Computed values

At the r²SCAN level, Cd4SSe2Te in R3m shows an enthalpy of formation of -0.59 eV per atom.